First-principles data

We ran PBEsol ΔSCF on r2SCAN+rVV10 geometries on a surface Ru atom (bonded to 9 Ru, and to C of the adsorbate; 1.2 Å below the adsorbate-free surface's top heavy atom) beside the adsorbed product of the step InMe3 → InMe2* + Me* on O-precovered Ru(0001) (0.25 ML, hcp sites, 2×2) (adsorbed at an areal density of 0.99/nm²) (remark: its lab check passed, but had no case like this; the product may have lower forms) and found that its BE(Ru 3d5/2) relative to the Fermi edge with single-line experimental calibration is 279.66 eV and its binding energy offset of the ruthenium 3d5/2 photoemission peak from the substrate's own peak is -0.33 eV.